Compound, Space group, Functional, Result
wolframite-type magnesium molybdate, "P2/c, monoclinic", r2SCAN+rVV10, bulk modulus 148 GPa
lithium niobium oxide (LiNb2O5), "Cmcm, orthorhombic", DFT (r2SCAN), adsorption energy E_ads of S at the r2SCAN level -2.14 eV
SnSO4 (stannous sulfate), "Pnma, orthorhombic", r2SCAN+rVV10, bulk modulus 30 GPa
potassium scandium tantalum nitride (KSc2Ta2N5), "R-3m, rhombohedral", r2SCAN+rVV10, volume per atom 11.9 Å³/atom